InB$_2$P$_2$As (space group P3m1), (11-20) surface plane, slab thickness = 7.0 Å | r²SCAN | ionization potential (IP) 5.1 eV